Simulation summary

We ran DFT-r2SCAN on Be2Mo(101) in I4/mmm and found that its work function is 4.66 eV. We ran DFT-r2SCAN on α-zirconium(11-20) in P63/mmc and found that its work function is 3.07 eV. In the lab, Zr (α, P63/mmc) shows a work function of 4.05 eV. We ran DFT-r2SCAN on the (10-13) surface of Ti2InN in P63/mmc and found that its work function is 4.05 eV. We ran r²SCAN+rVV10 on the (10-11) surface of TlBi2 in P6/mmm and found that its work function is 3.92 eV. We ran r²SCAN+rVV10 on AlMgB4(10-12) in P6/mmm and found that its work function is 3.97 eV. We ran DFT-r2SCAN on ZnZrGe(112) in Pnma and found that its work function is 4.24 eV. When BeRu7Ti6(10-10) in R-3 is calculated with DFT-r2SCAN, the work function is 4.22 eV. We ran DFT-r2SCAN on Ac3BC2N(010) in Cmcm and found that its work function is 1.79 eV. We ran DFT-r2SCAN on GaNiY(101) in Pnma (NM calculation) and found that its work function is 2.98 eV. We ran r²SCAN+rVV10 on SnBaSb2(211) in I4/mcm and found that its work function is 3.60 eV. When Al2BeCo3(103) in P4/mmm (NM calculation) is calculated with DFT-r2SCAN, the work function is 4.93 eV. When the (20-1) surface plane of NbAs2 (niobium diarsenide) in C2/m is calculated with DFT-r2SCAN, the work function is 4.99 eV. When ZnFe2(001) in C2/m is calculated with DFT-r2SCAN, the work function is 4.79 eV. When the (10-11) surface of Fe6Ge2P in P-62m is calculated with DFT-r2SCAN, the work function is 4.36 eV. We ran DFT-r2SCAN on CoTiSi(101) in Pnma and found that its work function is 3.91 eV. We ran DFT-r2SCAN on the (211) surface of TiMo2Au in P42/mmc and found that its work function is 4.24 eV.